| Compound | Case | Functional | Result |
|---|---|---|---|
| polar Pca2₁ ZrO2 with cation-site fractions of 6.25% Ca and 12.5% Ta | relaxed lattice parameters and positions (zero stress), one Zr26Ta4Ca2O64 SQS, no configurational averaging | r²SCAN+rVV10 | average effective coordination number of Ta 6.4; d_mean(Ta), bond length 2.041 Å; average effective coordination number of Zr 6.6; d_mean(Zr), bond length 2.142 Å; average effective coordination number of Ca 6.8; d_mean(Ca), bond length 2.301 Å |
| P21/c Hf0.5Zr0.5O2 with 6.25% of the cations replaced by Al and 6.25% by Ta | epitaxial constraint: polar phase (001), biaxial strain 0%, orientation of lowest energy for this phase, 1 SQS, Hf14Zr14Al2Ta2O64 | r²SCAN+rVV10 | average effective coordination number of Ta 6.7; d_mean(Ta), bond length 2.041 Å; average effective coordination number of O 3.3; d_mean(O), bond length 2.113 Å |